Simulation summary

Q: What does r²SCAN give for SnN₃ (space group R3̄m)?
A: The heat of formation is 0.9 eV atom⁻¹.

Q: What does PET-MAD-S 1.6 (machine-learned potential) give for TiCuAl2 (space group P3m1)?
A: The heat of formation is -0.1 eV atom⁻¹.